formula  space group  theory  result
orthorhombic Sc<sub>3</sub>MgC<sub>4</sub>  Immm, orthorhombic  r²SCAN  G-modulus 115 GPa; E-modulus 273 GPa; Poisson ratio 0.19; density 3.55 g/cm³; bulk modulus 145 GPa; A^U 0.17
Heusler Co<sub>2</sub>MnGa  Fm-3m, cubic  r²SCAN  absorptive part of the interband relative permittivity at 0.5 eV 64; absorptive part of the interband relative permittivity at 0.75 eV 26; absorptive part of the interband relative permittivity at 1 eV 21; absorptive part of the interband relative permittivity at 1.25 eV 23; absorptive part of the interband relative permittivity at 1.5 eV 18; absorptive part of the interband relative permittivity at 2 eV 17
Sc2RhGe2  C2/m  r²SCAN  heat of formation -1.0 eV per atom
ponomarevite (K<sub>4</sub>Cu<sub>4</sub>OCl<sub>10</sub>)  -  r2SCAN+U  average K Bader charge 0.88 e; average Cu Bader charge 1.07 e; average O Bader charge -1.06 e; average Cl Bader charge -0.67 e